DFT results

When HfZrGe2O8 (space group I-4m2) (-4.5% biaxial strain in the (001) plane) is calculated with PBEsol, the energy relative to the unstrained cell is 60.67 meV/atom and the mean in-plane stress, positive in tension is -19.40 GPa.

When ZnCdO2 (space group R3m) (-1% biaxial strain in the (0001) plane) is calculated with PET-OMat-S (machine-learned potential), the energy relative to the unstrained cell is 1.447 meV/atom and the mean in-plane stress, positive in tension is -1.587 GPa.